According to r2SCAN, Sc2RuGa [P4/mmm] has a free-carrier plasma frequency of 4.66 eV, an rms Fermi velocity ⟨v_F²⟩^(1/2) of 5.71 ×10⁵ m/s, an interconnect figure of merit ρλ of 14.0 ×10⁻¹⁶ Ω m², a smallest intraband plasma frequency of 4.30 eV, a largest principal value of ω_p of 4.82 eV and a ρλ product along the best axis of 12.8 ×10⁻¹⁶ Ω m².